Computed values

At the harmonic transition-state theory on optB88-vdW//rev-vdW-DF2 level, Al(CH3)BrCl* → Al(CH3)Br* + Cl* on the Al-terminated Al3Ta(110) surface (remark: the same calculation in rev-vdW-DF2 missed its lab check on barriers; no saddle was found on the path) shows a log10 of the rate constant of the forward reaction in s⁻¹ at 200 °C of 8.5, a log10 of the rate constant of the forward reaction in s⁻¹ at 300 °C of 9.4, a log10 of the rate constant of the forward reaction in s⁻¹ at 400 °C of 10.1 and a log10 of the reactive sticking coefficient at 300 °C of 0.0.

According to harmonic transition-state theory on optB88-vdW//rev-vdW-DF2, the dissociation of adsorbed CH3CH into adsorbed CH2CH and adsorbed H on the Ru/Si-terminated (110) surface of CsCl-type RuSi (remark: the same calculation in rev-vdW-DF2 missed its lab check on barriers) has a log10 of the rate constant of the forward reaction in s⁻¹ at 200 °C of 8.6, a log10 of the rate constant of the forward reaction in s⁻¹ at 300 °C of 9.3, a log10 of the rate constant of the forward reaction in s⁻¹ at 400 °C of 9.8 and a log10 of the backward rate constant in site⁻¹ s⁻¹ at 300 °C and unit coverages of 7.7.

At the harmonic transition-state theory on optB88-vdW//rev-vdW-DF2 level, the elementary step MoOBr3* + * → MoOBr2* + Br* on Mo(111) (remark: the same calculation in rev-vdW-DF2 missed its lab check on barriers) shows a log10 of the rate constant of the forward reaction in s⁻¹ at 200 °C of 12.1, a log10 of the rate constant of the forward reaction in s⁻¹ at 300 °C of 12.2, a log10 of the rate constant of the forward reaction in s⁻¹ at 400 °C of 12.2 and a log10 of the backward rate constant in site⁻¹ s⁻¹ at 300 °C and unit coverages of -2.8.

At the harmonic transition-state theory on rev-vdW-DF2 level, the reaction Cu(hfac)(vtms)* → Cu(vtms)* + hfac* on Al-terminated θ-CuAl2(001) precovered with 21.9 Cu per nm² (1.83 nm² cell, hfac: hexafluoroacetylacetonate, vtms: vinyltrimethylsilane, SiC5H12) (remark: this method missed its lab check on clean surfaces' barriers; the surface itself rearranges; the layer rearranges into a lower form than its reference; it may split as it lands; the saddle has no imaginary mode on a rigid slab; counts from the reactant's rearranged layer; the layer is metastable; may be too fast, as any rise to the separated fragments isn't counted) shows a log10 of the rate constant of the forward reaction in s⁻¹ at 200 °C of 11.4, a log10 of the rate constant of the forward reaction in s⁻¹ at 300 °C of 11.6 and a log10 of the rate constant of the forward reaction in s⁻¹ at 400 °C of 11.7.

At the harmonic transition-state theory on rev-vdW-DF2 level, SiCl2I* → SiClI* + Cl* on the Mo/Si-terminated (110) surface of tetragonal MoSi2 (remark: this method missed its lab check on barriers) shows a log10 of the rate constant of the forward reaction in s⁻¹ at 200 °C of 11.8, a log10 of the rate constant of the forward reaction in s⁻¹ at 300 °C of 12.0, a log10 of the rate constant of the forward reaction in s⁻¹ at 400 °C of 12.1 and a log10 of the backward rate constant in site⁻¹ s⁻¹ at 300 °C and unit coverages of 11.9.

At the harmonic transition-state theory on RPBE//rev-vdW-DF2 level, the reaction CHCHCHCC* → C2H2* + CHCC* on Si-terminated NbSi2(10-12) (remark: the barrier may be far too high, as the path may not begin at the reactant's lowest pose) shows a log10 of the rate constant of the forward reaction in s⁻¹ at 200 °C of -3.1, a log10 of the rate constant of the forward reaction in s⁻¹ at 300 °C of -0.2 and a log10 of the rate constant of the forward reaction in s⁻¹ at 400 °C of 1.9.

According to harmonic transition-state theory on optB88-vdW//rev-vdW-DF2, the elementary step RhH(PF3)* + * → RhH* + PF3* on Rh(111) (remark: the same calculation in rev-vdW-DF2 missed its lab check on barriers; a ligand is bound by another atom than usual) has a log10 of the rate constant of the forward reaction in s⁻¹ at 200 °C of 11.4, a log10 of the rate constant of the forward reaction in s⁻¹ at 300 °C of 11.7 and a log10 of the rate constant of the forward reaction in s⁻¹ at 400 °C of 11.9.

According to harmonic transition-state theory on optB88-vdW//rev-vdW-DF2, the reaction N2* → 2 N* on Ni/Si-terminated NiSi(010) (axes b < a < c) (remark: the same calculation in rev-vdW-DF2 missed its lab check on barriers; a much lower path may exist) has a log10 of the rate constant of the forward reaction in s⁻¹ at 200 °C of -4.3, a log10 of the rate constant of the forward reaction in s⁻¹ at 300 °C of -1.6, a log10 of the rate constant of the forward reaction in s⁻¹ at 400 °C of 0.4, a log10 of the backward rate constant in site⁻¹ s⁻¹ at 300 °C and unit coverages of -15.8 and a log10 of the reactive sticking coefficient at 300 °C of -14.1.

According to harmonic transition-state theory on optB88-vdW//rev-vdW-DF2, the elementary step W(OH)F4* + * → WOF4* + H* on W(110) (remark: the same calculation in rev-vdW-DF2 missed its lab check on barriers) has a log10 of the rate constant of the forward reaction in s⁻¹ at 200 °C of 6.6, a log10 of the rate constant of the forward reaction in s⁻¹ at 300 °C of 7.6, a log10 of the rate constant of the forward reaction in s⁻¹ at 400 °C of 8.4 and a log10 of the backward rate constant in site⁻¹ s⁻¹ at 300 °C and unit coverages of 0.2.

At the harmonic transition-state theory on optB88-vdW//rev-vdW-DF2 level, the conversion of Sc(CH3CH(CH2)CH3)Br2 + H to ScBr2 + CH3CH(CH3)CH3 (all species adsorbed) on the Al/Sc termination of Al3Sc(111) (remark: the same calculation in rev-vdW-DF2 missed its lab check on barriers; the saddle is only one stage's, and another may be higher; DFT didn't follow the whole path) shows a log10 of the forward rate constant in s⁻¹ at 200 °C, per site at unit coverages of 4.8, a log10 of the forward rate constant in s⁻¹ at 300 °C, per site at unit coverages of 6.2, a log10 of the forward rate constant in s⁻¹ at 400 °C, per site at unit coverages of 7.3 and a log10 of the backward rate constant in site⁻¹ s⁻¹ at 300 °C and unit coverages of 6.6.

According to harmonic transition-state theory on rev-vdW-DF2, the reaction cyclo[CH(SiCl2)CHCHCHCH]* → (Cp)* + SiCl2* on Si-terminated C49-TiSi2(021) (axes a < c < b) (remark: this method missed its lab check on barriers) has a log10 of the rate constant of the forward reaction in s⁻¹ at 200 °C of 7.0, a log10 of the rate constant of the forward reaction in s⁻¹ at 300 °C of 8.2, a log10 of the rate constant of the forward reaction in s⁻¹ at 400 °C of 9.1 and a log10 of the backward rate constant in site⁻¹ s⁻¹ at 300 °C and unit coverages of 7.4.

According to harmonic transition-state theory on RPBE//rev-vdW-DF2, the reaction Ru(Me-amd)2(CO)2* + O* → Ru(Me-amd)(CO)2* + CH3NC(CH3)(O)NCH3* on Ru(0001) (Me-amd: N,N'-dimethylacetamidinate) (remark: only an estimate, as no saddle converged) has a log10 of the forward rate constant in s⁻¹ at 200 °C, per site at unit coverages of 2.0, a log10 of the forward rate constant in s⁻¹ at 300 °C, per site at unit coverages of 4.1, a log10 of the forward rate constant in s⁻¹ at 400 °C, per site at unit coverages of 5.5 and a log10 of the backward rate constant in site⁻¹ s⁻¹ at 300 °C and unit coverages of 5.8.

At the harmonic transition-state theory on RPBE//rev-vdW-DF2 level, the reaction HMe-amd* → Me-amd* + H* on Al/Co-terminated CoAl(110) (HMe-amd: N,N'-dimethylacetamidine, Me-amd: N,N'-dimethylacetamidinate) shows a log10 of the rate constant of the forward reaction in s⁻¹ at 200 °C of 10.2, a log10 of the rate constant of the forward reaction in s⁻¹ at 300 °C of 10.9, a log10 of the rate constant of the forward reaction in s⁻¹ at 400 °C of 11.4, a log10 of the backward rate constant in site⁻¹ s⁻¹ at 300 °C and unit coverages of 1.2 and a log10 of the reactive sticking coefficient at 300 °C of -7.9.

At the harmonic transition-state theory on rev-vdW-DF2 level, the reaction PF2* → PF* + F* on Si-terminated CoSi2(111) (remark: this method missed its lab check on barriers) shows a log10 of the rate constant of the forward reaction in s⁻¹ at 200 °C of 7.5, a log10 of the rate constant of the forward reaction in s⁻¹ at 300 °C of 8.5, a log10 of the rate constant of the forward reaction in s⁻¹ at 400 °C of 9.2 and a log10 of the backward rate constant in site⁻¹ s⁻¹ at 300 °C and unit coverages of 1.9.

According to harmonic transition-state theory on rev-vdW-DF2, cyclo[C(CH2CH3)(SiI3)CHCHCHCH]* decomposition to (EtCp)* and SiI3* over Ni-terminated δ-Ni2Si(100) (indexed with b < a < c) (remark: this method missed its lab check on barriers; the path may rise further; only an estimate, as no saddle converged; further bonds break past the saddle) has a log10 of the rate constant of the forward reaction in s⁻¹ at 200 °C of 9.5, a log10 of the rate constant of the forward reaction in s⁻¹ at 300 °C of 9.9, a log10 of the rate constant of the forward reaction in s⁻¹ at 400 °C of 10.3, a log10 of the backward rate constant in site⁻¹ s⁻¹ at 300 °C and unit coverages of -12.3 and a log10 of the reactive sticking coefficient at 300 °C of 0.0.

At the harmonic transition-state theory on r²SCAN+rVV10//rev-vdW-DF2 level, Al(CH3)2ClF(a) → Al(CH3)ClF(a) + CH3(a) at the Al-terminated RuAl(100) surface (remark: the same calculation in rev-vdW-DF2 missed its lab check on barriers) shows a log10 of the rate constant of the forward reaction in s⁻¹ at 200 °C of 6.2, a log10 of the rate constant of the forward reaction in s⁻¹ at 300 °C of 7.1, a log10 of the rate constant of the forward reaction in s⁻¹ at 400 °C of 7.8 and a log10 of the backward rate constant in site⁻¹ s⁻¹ at 300 °C and unit coverages of 7.2.